compound  space group  case  theory  remark  result
zirconium niobium carbide Zr₃NbC₄  Cmmm, orthorhombic  point defect V_Zr (q = 0) (site 1 of 2), 32-atom supercell  HISS  -  density of states within about 0.4 eV of the Fermi level 0.133 states/eV per atom
ZrTiSe4  P2/m  -  rev-vdW-DF2  doubtful: the average over energy may be far from the value at the Fermi level itself, and can even change the other way  density of states within about 0.4 eV of the Fermi level 0.299 states/eV per atom
silver rhodium fluoride AgRhF₅  C2/c, monoclinic  point defect V_F (q = 0) (site 1 of 3), 28-atom supercell  PBEsol  -  density of states within about 0.4 eV of the Fermi level 0.644 states/eV per atom; spin polarisation near the Fermi level -43.06 %; net spin moment of the cell 4.983 μB; largest spin moment on one atom 0.728 μB
intermetallic MgLaZnIn₂  I4̄m2, tetragonal  point defect V_In (q = 0), 25-atom supercell  SOGGA  -  density of states within about 0.4 eV of the Fermi level 0.497 states/eV per atom
intermetallic SrCaNi₄Sn₂  P6̄m2, hexagonal  point defect V_Sr (q = 0), 32-atom supercell  r2SCAN  -  density of states within about 0.4 eV of the Fermi level 0.644 states/eV per atom
Hf6CuZn5  C2/m  -  r2SCAN  -  density of states within about 0.4 eV of the Fermi level 0.639 states/eV per atom
intermetallic PtPd₉Zn₂  P4/mmm, tetragonal  -  r2SCAN  -  density of states within about 0.4 eV of the Fermi level 1.051 states/eV per atom
Ag₂SnSiTe₄  Fmm2, orthorhombic  -  PBEsol  -  density of states within about 0.4 eV of the Fermi level 0.120 states/eV per atom